With r²SCAN+rVV10, we obtain for MoO2Cl2 adsorbed on a full inhibitor layer of HCOOH (bound by HCOOH + OH* → CHO2* + H2O; 4.5 per nm²) on amorphous Al2O3 with 7.2 OH per 100 Å² of surface (slab cell with a surface area of 1.11 nm²) (remark: not checked against measurements; one patch of a glass that a learned potential made; the slab has a lower form) a molecular adsorption energy (negative if bound) of -1.01 eV.
With r²SCAN+rVV10//rev-vdW-DF2, we obtain for SiHI2 adsorbed on Si-terminated CoSi2(111) precovered with 4.0 (Cp) per nm² (lateral cell area: 1.49 nm²) (remark: the same calculation in rev-vdW-DF2 missed its lab check on clean surfaces; the layer rearranges into a higher form than its reference, and a lower one may exist; an adsorbed state may be short-lived; the clean surface's cell may differ in width) a change in adsorption energy from the clean surface (positive if weaker) of 1.62 eV.
With transition-state theory on HSE06-D3(BJ)//r²SCAN+rVV10, we obtain for trichloro(cyclopentadienyl)hafnium adsorbed on Cu2O(100) slab with 5.6 bridge-bonded OH per nm² (native Cu oxide model) (slab cell with a surface area of 1.43 nm²) (remark: not checked against measurements; includes a rearrangement of the surface) a Arrhenius activation energy of molecular desorption (250 °C) of 1.48 eV, a log10 of the rate constant of molecular desorption in s⁻¹ (150 °C) of 0.7, a log10 of the rate constant of molecular desorption in s⁻¹ (250 °C) of 4.1, a log10 of the rate constant of molecular desorption in s⁻¹ (350 °C) of 6.4 and a log10 of the rate constant of molecular desorption in s⁻¹ (450 °C) of 8.0.
Calculations on the reaction Si-OH + HF → Si-F + H2O of one molecule with one Si-OH bond in OH-containing amorphous SiO2 (OH/Si molar ratio 1/6, cell composition Si36O75H6) (one site selected for low TS energy, d(Si–O) = 1.62 Å, ∠Si–O–H = 122°, attacked Si with 4 O neighbors, leaving O with 1 H and 1 Si) with r²SCAN+rVV10 (remark: barely checked against measurements; the glass is a bond-switching model; probably about 0.2 eV too low, to judge by coupled cluster on molecules; the highest of 2 saddles) yield an activation barrier (from the molecule's lowest state beside the bond) of 0.90 eV.
Calculations on an H atom (neighbours In at 1.80 Å (which has 4 O), Zn at 1.80 Å (4 O); nearest O at 2.48 and 2.55 Å) at interstitial H (charge -1; as H on metal; nearest metals In at 1.8 Å, Zn at 1.8 Å, In at 3.0 Å, Zn at 3.1 Å and Zn at 3.2 Å) in a-InGaZnO (In:Ga:Zn = 2:1:2) with HSE06 on r²SCAN geometries (remark: such values missed their lab check, which had only other elements; a learned potential made the glass; usually not the lowest form at this charge) yield a quadrupole coupling C_Q of ²H of 0.042 MHz and a field-gradient asymmetry η of 0.82.
With DFT-PBEsol, we obtain for tetragonal P42/nmc ZrO2 co-doped with Sc on 6.25% of cation sites and F on 3.12% of anion sites (0 GPa, Zr30Sc2O62F2 quasirandom supercell, single configuration) (remark: the same calculation in r2SCAN+rVV10 missed its lab check) a mean static permittivity (at fixed strain) of 52.3, a lowest principal static permittivity (at fixed strain) of 19.9, a middle principal static permittivity (at fixed strain) of 64.1 and a highest principal static permittivity (at fixed strain) of 73.0.
Calculations on Ru(CO)3 adsorbed on Al-terminated RuAl(100) with r²SCAN+rVV10//rev-vdW-DF2 (remark: the same calculation in rev-vdW-DF2 missed its lab check) yield a formation energy (against Ru(s), CH4(g), H2O(g) and H2(g)) of 4.14 eV.
Calculations on a (001)-oriented SrRuO3/P4mm-BaTiO3/SrRuO3 heterostructure with RuO2-terminated electrodes under short-circuit boundary conditions (film: 13 cation layers, termination: BaO, electrodes: SrRuO3 (cubic perovskite) strained to the film, model: abrupt single-domain) with r²SCAN+rVV10 (remark: not checked against measurements; sensitive to spin) yield an out-of-plane electric field in the film (negative if it opposes the polarization) of -2.3 MV/cm.
With DFT-PBEsol, we obtain for polar orthorhombic (Pca21) HfO2 with Te on 6.25% of the cation sites (stress-free, one quasi-random Hf30Te2O64 cell, uniform polarization reversal with oxygen crossing the cation planes, through Pbcm) (remark: the same calculation in r2SCAN+rVV10 missed its lab check; real films switch at far lower fields) an intrinsic coercive field from the path's steepest slope (forward) of 18.8 MV/cm and an intrinsic coercive field from the path's steepest slope (backward) of 18.8 MV/cm.
With DFT-PBEsol, we obtain for wurtzite Al0.75Sc0.25N doped with 2.08% Gd on the cation sites (zero stress, one Al35Sc12GdN48 special quasirandom structure (SQS), single-domain) (remark: not checked against measurements) an elastic constant C11 of 303 GPa, an elastic constant C12 of 143 GPa, an elastic constant C13 of 127 GPa, an elastic constant C33 of 223 GPa and an elastic constant C44 of 94 GPa.
With scalar-relativistic CCSD(T), we obtain for the arsenic–cadmium neutral-atom pair in isolation (lowest state found, E(AB) − E(A) − E(B)) (remark: not checked against measurements) an interaction energy (2.4 Å apart) of 0.288 eV and an interaction energy (2.6 Å apart) of 0.022 eV.
Calculations on a lone Al ad-atom on W(110) with transition-state theory on r²SCAN+rVV10 (remark: this method missed its lab check on barriers) yield a rate per path of hopping in the easiest direction (25 °C) of 400 s⁻¹, a rate per path of hopping in the easiest direction (100 °C) of 43000 s⁻¹, a rate per path of hopping in the easiest direction (250 °C) of 8.7e+06 s⁻¹ and a rate per path of hopping in the easiest direction (400 °C) of 1.7e+08 s⁻¹.
Calculations on the zinc–niobium neutral-atom pair in isolation (energetically lowest electronic state obtained) with scalar-relativistic r²SCAN yield an energy of the next electron configuration found above the lowest (1.4 Å apart) of 0.06 eV, an energy of the next electron configuration found above the lowest (1.5 Å apart) of 0.26 eV, an energy of the next electron configuration found above the lowest (1.6 Å apart) of 0.39 eV, an energy of the next electron configuration found above the lowest (1.8 Å apart) of 0.53 eV, an energy of the next electron configuration found above the lowest (2 Å apart) of 0.39 eV and an energy of the next electron configuration found above the lowest (2.2 Å apart) of 0.15 eV.
With rev-vdW-DF2, we obtain for gaseous Cu2(C12H30N5Si2)2 (C12H30N5Si2 has SMILES CN(C)C(=N[Si](C)(C)C)N=C([N-][Si](C)(C)C)N(C)C) (from the crystal with space group C2/c, 2 formula units per primitive cell) a dipole moment of 2.77 D and a mean Cu-N bond length of 1.869 Å.
Calculations on the rupture of the Si–N linkage upon HF2⁻ attack on Si(OH)3–NHSiH3 (a molecular model of silicon nitride) in aqueous media (associative pathway, 3 additional explicit waters, etchant concentration 1 mol/L) with LC-ωPBE-D3(BJ)/SMD//B3LYP-D4 (remark: this method missed its lab check) yield a Gibbs energy of the product complex relative to the separated reactants (25 °C) of -28.5 kJ/mol.
Calculations on Sn_Hf-N_i in m-HfO2 (charge state -3, at the O site coordinated by 3 Hf at 2.04–2.14 Å) with DFT (r2SCAN) (remark: such values missed their lab check) yield an initial-state O 1s binding-energy shift from the perfect crystal (one atom 3.2 Å from the defect's centre) of -0.65 eV, an initial-state O 1s binding-energy shift from the perfect crystal (one atom 3.3 Å from the defect's centre) of -0.76 eV, an initial-state O 1s binding-energy shift from the perfect crystal (one atom 3.5 Å from the defect's centre) of -0.83 eV, an initial-state O 1s binding-energy shift from the perfect crystal (one atom 3.7 Å from the defect's centre, the lower in value of 2 sorts there) of -0.53 eV, an initial-state O 1s binding-energy shift from the perfect crystal (one atom 3.7 Å from the defect's centre, the higher in value of 2 sorts there) of -0.18 eV and an initial-state O 1s binding-energy shift from the perfect crystal (one atom 4.1 Å from the defect's centre) of -0.92 eV.
With ωB97M-V//ωB97X-D3(BJ), we obtain for gaseous BMe(NEt2) (name: (diethylamido)(methyl)boron) a B 2p share of the orbital emptied by vertical ionization of 59 %, a B 2s share of the orbital emptied by vertical ionization of 18 %, a H 1s share of the orbital emptied by vertical ionization of 7 %, a C 2p share of the orbital emptied by vertical ionization of 7 %, a share of the orbital emptied by vertical ionization that lies outside the free atoms' occupied shells of 6 % and a root-mean-square radius of the orbital emptied by vertical ionization of 1.6 Å.
Calculations on antipolar o-ZrO2 (Pbca) containing 6.25% La and 3.12% Ce on a cation basis plus compensating V_O on 1.56% of the O sublattice (0 GPa, Zr29La2CeO63 quasirandom supercell, single configuration) with DFT-PBEsol (remark: not checked against measurements) yield an energy relative to the polar Pca21 phase of -3.0 meV per formula unit.
Calculations on gaseous MoCpMe(CO)3 (name: tricarbonyl(cyclopentadienyl)(methyl)molybdenum) with B2GP-PLYP-D3(BJ)//ωB97X-D3(BJ) (remark: not checked against measurements) yield a vertical ionization energy of 7.84 eV, an adiabatic ionization energy of 7.52 eV, an adiabatic electron affinity (the anion is rearranged) of 0.72 eV and an anion vertical detachment energy (the anion is rearranged) of 2.81 eV.
Calculations on an O atom (neighbours Ga at 1.82 Å (which has 4 O), Zn at 2.02 Å (4 O), In at 2.12 Å (5 O); 2.85 Å from the defect) at an O vacancy (charge +1; the missing O was bonded to 1 In, 1 Ga and 2 Zn; nearest metals Zn at 2.1 Å, Zn at 2.1 Å, In at 2.5 Å, Ga at 2.9 Å and Ga at 3.2 Å) in a-InGaZnO (In:Ga:Zn = 3:1:2) with DFT (r2SCAN) (remark: not checked against measurements; a learned potential made the glass; it may ionize in a larger cell; this form is never the stable one in HSE06) yield an isotropic ¹⁷O hyperfine coupling of -39.0 MHz, a principal ¹⁷O hyperfine value (smallest in size) of -34.9 MHz, a principal ¹⁷O hyperfine value (middle in size) of -35.1 MHz and a principal ¹⁷O hyperfine value (largest in size) of -47.1 MHz.
Calculations on the OH⁻-induced splitting of the Si–Si linkage in SiH2(SiH3)-SiH3 (a molecular model of silicon) in water with N(CH3)4⁺ present (reactants plus 3 explicit H2O, preformed etchant complex conc. 1 M, associative mechanism) with r²SCAN-D4/SMD//B3LYP-D4 (remark: this method missed its lab check; the change with temperature is unreliable) yield a log10 of the Eyring rate per bond in s⁻¹ (80 °C, 1 mol/L of preassociated etchant) of 2.7.
With PBE0-D3(BJ)//ωB97X-D3(BJ), we obtain for the gas-phase ion-pair formation e⁻ + Cu(nacnac)(CO) → Cu(CO)⁻ (as loosely held pieces) + nacnac⁺ (rearranged) + e⁻ (nacnac: N,N'-dimethyl-2,4-pentanediiminato) (remark: not checked against measurements; a ground state's spin is unsure) a thermochemical threshold energy at 0 K of 7.99 eV.
With r²SCAN + Boltzmann transport with a constant mean free path, we obtain for NbRhSi (No. 62) (relaxed using the r2SCAN functional, b the shortest axis and c the longest) (remark: this method missed its lab check; the mean Hall coefficient's sign depends on the scattering that is assumed; the bands' parts of the mean Hall coefficient nearly cancel, so unequal scattering could change even its sign) an ordinary weak-field Hall coefficient at 295 K (negative if electron-like) (field along a) of 7.14 ×10⁻¹⁰ m³/C, an ordinary weak-field Hall coefficient at 295 K (negative if electron-like) (field along b) of 8.65 ×10⁻¹⁰ m³/C, an ordinary weak-field Hall coefficient at 295 K (negative if electron-like) (field along c) of -5.36 ×10⁻¹⁰ m³/C and an ordinary weak-field Hall coefficient at 295 K (negative if electron-like) (averaged over directions) of 3.48 ×10⁻¹⁰ m³/C.
With hybrid DFT (HSE06), we obtain for polar orthorhombic (Pca21) ZrO2 with Sn on 12.5% of the cation sites (zero stress, single Zr28Sn4O64 SQS, single domain, axis 1 ∥ long axis, axis 3 ∥ P (fluorite reference)) (remark: not checked against measurements) an elastic constant C44 of 86 GPa, an elastic constant C55 of 56 GPa and an elastic constant C66 of 107 GPa.